Simulation summary

formula  symmetry  case  functional  remark  enthalpy of formation [eV/atom]
orthorhombic CuMg5O6  Cmmm, #65  -  MACE-MPA-0 (machine-learned potential)  -  -2.45
KRbBi2F8  P2/m  -  SevenNet-0+D3(BJ) (machine-learned potential)  -  -2.62
rhombohedral AlBiS3  R3c, #161  -  DFT-PBE  doubtful: it includes the strain energy of another functional's geometry  -0.63
InGaSe2  P-6m2  -  DFT-r2SCAN  doubtful: it includes the strain energy of another functional's geometry  -0.66
orthorhombic ordered Ga0.75Al0.25P0.75Sb0.25  Pmm2, #25  -  PET-MAD-S 1.6 (machine-learned potential)  -  -0.45
PbClI  F-43m  -  MACE-MPA-0 (machine-learned potential)  -  -0.95
rhombohedral BNb2O  R-3m, #166  -  MACE-MPA-0 (machine-learned potential)  -  -1.16
cubic FeInO3  Pm-3m, #221  -  DFT-PBE  doubtful: it includes the strain energy of another functional's geometry  -0.98
orthorhombic Ge3NiSm  Cmmm, #65  -  DFT-PBE  -  -0.60
monoclinic SnTe4V  P2/m, #10  -  rVV10  not the ground state  -0.15
monoclinic ordered Al0.5Sc0.25In0.25N  P2/m, #10  -  MACE-MPA-0 (machine-learned potential)  -  -0.96
orthorhombic MgPbSSe  Pmm2, #25  -  MACE-MPA-0 (machine-learned potential)  -  -0.81
Sn2SSe3  P3m1  -  rev-vdW-DF2  -  -0.37
monoclinic Pb5Si2Sn  Cm, #8  -  DFT-PBEsol  doubtful: it includes the strain energy of another functional's geometry  0.35
monoclinic O7SSi2Zr2  Cm, #8  -  SevenNet-l3i5 (machine-learned potential)  -  -2.70
cubic zirconium monotelluride  Fm-3m, #225  -  optB86b-vdW  -  -0.53
AsCd2I  -  atomically thin sheet  PBE+D3(BJ)  doubtful: it includes the strain energy of another functional's geometry  -0.20
rhombohedral BiPd  R-3m, #166  -  PW91  doubtful: it includes the strain energy of another functional's geometry  -0.14
tetragonal FeMnNiPt  P4/mmm, #123  -  MACE-MPA-0 (machine-learned potential)  -  -0.16
trigonal Ba2CoO6Ru  P3m1, #156  -  PBE+U  -  -2.19
orthorhombic ordered Hf0.75Zr0.25Se2  Cmmm, #65  -  WC  doubtful: it includes the strain energy of another functional's geometry  -1.02
orthorhombic AsB3InN3  Pmm2, #25  -  PBE+D3(BJ)  -  -0.16
orthorhombic N6Nb2Ti3V  Amm2, #38  -  DFT-PBEsol  doubtful: it includes the strain energy of another functional's geometry  -1.77
tetragonal CGe3  P-4m2, #115  -  LAK  -  0.58